First-principles data

[Boltzmann transport at a constant relaxation time (r²SCAN's bands fitted to HSE06's, with spin-orbit coupling)] Ge4SeS3 (P-1), temperature: 600, bands: hse06, doping: 19: CRTA Seebeck coefficient α at 600 K for 10¹⁹ cm⁻³ electron doping = -462 μV K⁻¹, electron conductivity effective mass at 600 K and a carrier concentration of 10¹⁹ cm⁻³ = 0.44 m_e, N_v*K* for 10¹⁹ electrons/cm³ at T = 600 K = 8.4, power factor S²σ at optimal electron doping at 600 K for a relaxation time of 10 fs = 59.7 μW/(cm K²), peak thermoelectric power factor (PF) for electrons along the most favorable axis at 600 K with a constant relaxation time of 10 fs = 91.7 μW/(cm K²), thermoelectric power factor (PF) anisotropy ratio, best/worst axis, with electron doping optimized for the best axis (T = 600 K) = 2.7
[Boltzmann transport at a constant relaxation time (r²SCAN's bands fitted to HSE06's, with spin-orbit coupling)] PbSnTe2 (R-3m), temperature: 600, bands: hse06, doping: 19: CRTA Seebeck coefficient α at 600 K for 10¹⁹ cm⁻³ electron doping = -161 μV K⁻¹, electron conductivity effective mass at 600 K and a carrier concentration of 10¹⁹ cm⁻³ = 0.09 m_e, N_v*K* for 10¹⁹ electrons/cm³ at T = 600 K = 3.7, power factor S²σ at optimal electron doping at 600 K for a relaxation time of 10 fs = 25.0 μW/(cm K²), peak thermoelectric power factor (PF) for electrons along the most favorable axis at 600 K with a constant relaxation time of 10 fs = 25.4 μW/(cm K²), thermoelectric power factor (PF) anisotropy ratio, best/worst axis, with electron doping optimized for the best axis (T = 600 K) = 1.0